Computed values

a-InGaZnO (In:Ga:Zn = 2:1:3), O atom (bonded to 1 In and 2 Zn; to 2 In and 2 Zn without the defect; 3.11 Å from the defect) at an O vacancy with two H 3.6 and 3.9 Å away (charge +2; as one H on metal and a hydroxyl; the missing O was bonded to 1 In and 3 Zn; the metals nearest to the vacant site are Zn at 1.7 Å, Zn at 2.2 Å, Zn at 2.2 Å, In at 2.5 Å and Zn at 3.0 Å) | LAK on r2SCAN geometries (remark: such values missed their lab check; a learned potential made the glass) | ¹⁷O quadrupole coupling constant (C_Q): -3.46 MHz
amorphous Ga-Zn oxide (Ga:Zn = 1:2), Ga atom (neighbours O at 1.85, 1.89, 2.04 and 2.12 Å; H at 1.68 Å; nearest metal Zn at 2.92 Å; 1.68 Å from the defect) at an O vacancy holding one H (charge 0; as H on metal; the missing O was bonded to 1 Ga and 3 Zn; nearest metals Ga at 2.0 Å, Zn at 2.0 Å, Zn at 2.5 Å, Zn at 2.5 Å and Zn at 2.8 Å) | DFT-r2SCAN (remark: a learned potential made the glass; this form is never the stable one in HSE06) | s-projected atomic spin population (PAW sphere): 0.002 electrons | p contribution to the atom's net spin in its projector augmented-wave (PAW) sphere: 0.004 electrons | net spin of d character in the atom's projector augmented-wave sphere: 0.002 electrons